First-principles data

W2TaMo3 (P4mm), on the lattice of Ti2TaMo3; PBEsol; bulk resistivity × MFP, c direction: 8.210 10⁻¹⁶ Ω m²
rhombohedral TaWMoAs3 (R3), on the lattice of TaWMoP3; r²SCAN; bulk resistivity × MFP, c direction: 8.659 10⁻¹⁶ Ω m²
IrPt (P4/mmm); optB86b-vdW; bulk resistivity × MFP, c direction: 3.578 10⁻¹⁶ Ω m²
trigonal Y3TeS2 (P-3m1); r²SCAN; bulk resistivity × MFP, c direction: 20.16 10⁻¹⁶ Ω m²
tetragonal Y3Mg2In (P4/mmm), on the lattice of Y3Ag2In; PBEsol; bulk resistivity × MFP, c direction: 14.39 10⁻¹⁶ Ω m²
tetragonal InZrTe (P4/nmm); r²SCAN; bulk resistivity × MFP, c direction: 669.3 10⁻¹⁶ Ω m²
tetragonal MgScGa2 (P4/mmm); r²SCAN; bulk resistivity × MFP, c direction: 13.61 10⁻¹⁶ Ω m²
tetragonal SrAgIn2Sn (I4mm); r²SCAN; bulk resistivity × MFP, c direction: 101.5 10⁻¹⁶ Ω m²
rhombohedral Ba2Cu3 (R-3m); r²SCAN; bulk resistivity × MFP, c direction: 19.58 10⁻¹⁶ Ω m²
hexagonal MoVB4 (P6/mmm); r²SCAN; bulk resistivity × MFP, c direction: 5.884 10⁻¹⁶ Ω m²
YRh2Ga3 (P6/mmm); PBEsol (remark: doubtful); bulk resistivity × MFP, c direction: 8.554 10⁻¹⁶ Ω m²
tetragonal Au4CuSi (P4/mmm); PBEsol; bulk resistivity × MFP, c direction: 9.191 10⁻¹⁶ Ω m²
V (Im-3m), -0.75% uniaxial strain along [111]; PBEsol; bulk resistivity × MFP, c direction: 3.396 10⁻¹⁶ Ω m²; elastic strain energy: 0.144 meV atom⁻¹; uniaxial stress σ (positive in tension): -0.496 GPa
tetragonal Mg3RhCu2 (P4/mmm); r²SCAN; bulk resistivity × MFP, c direction: 9.927 10⁻¹⁶ Ω m²
rhombohedral CdAg (R-3m); LDA (VWN); bulk resistivity × MFP, c direction: 9.290 10⁻¹⁶ Ω m²
tetragonal YSc2Ni3 (P4/mmm); r²SCAN; bulk resistivity × MFP, c direction: 8.871 10⁻¹⁶ Ω m²
LaCaSi4 (P6/mmm); PBEsol; bulk resistivity × MFP, c direction: 26.96 10⁻¹⁶ Ω m²
tetragonal Au2AgPd2Sn (P-4m2), on the lattice of Au2AgIn2Sn; PBEsol; bulk resistivity × MFP, c direction: 16.86 10⁻¹⁶ Ω m²
tetragonal LaPt2Cd2 (I4/mmm); r²SCAN; bulk resistivity × MFP, c direction: 12.60 10⁻¹⁶ Ω m²
hexagonal IrCuAl2 (P-6m2), on the lattice of NiCuAl2; r²SCAN+rVV10; bulk resistivity × MFP, c direction: 6.719 10⁻¹⁶ Ω m²
SrTiPd2Al (I-4m2), on the lattice of SrScPd2Al; r²SCAN; bulk resistivity × MFP, c direction: 34.87 10⁻¹⁶ Ω m²
hexagonal TiAg (P-6m2), 3 + 3 superlattice; r²SCAN; bulk resistivity × MFP, c direction: 40.32 10⁻¹⁶ Ω m²
trigonal Pd3MgCu2 (P-3m1); r²SCAN; bulk resistivity × MFP, c direction: 11.34 10⁻¹⁶ Ω m²
trigonal Ta3W2Ru (P3m1); r²SCAN; bulk resistivity × MFP, c direction: 12.91 10⁻¹⁶ Ω m²
tetragonal RhIn2 (I4/mcm); r²SCAN (remark: doubtful); bulk resistivity × MFP, c direction: 21.34 10⁻¹⁶ Ω m²
SrMgAl4 (P6/mmm), on the lattice of SrMgGa4; PBEsol; bulk resistivity × MFP, c direction: 16.09 10⁻¹⁶ Ω m²
In3Ga (I4/mmm); PBEsol; bulk resistivity × MFP, c direction: 7.217 10⁻¹⁶ Ω m²
tetragonal Lu2SbO2 (I4/mmm); r²SCAN; bulk resistivity × MFP, c direction: 5238 10⁻¹⁶ Ω m²
Ga2InN2As (P3m1); r²SCAN; bulk resistivity × MFP, c direction: 126.3 10⁻¹⁶ Ω m²
tetragonal LaAu2Ge2 (I4/mmm); r²SCAN; bulk resistivity × MFP, c direction: 14.78 10⁻¹⁶ Ω m²
tetragonal BaRuNiGe2 (I-4m2); r²SCAN; bulk resistivity × MFP, c direction: 22.84 10⁻¹⁶ Ω m²
tetragonal TiNbCu (P4/nmm); r²SCAN; bulk resistivity × MFP, c direction: 15.88 10⁻¹⁶ Ω m²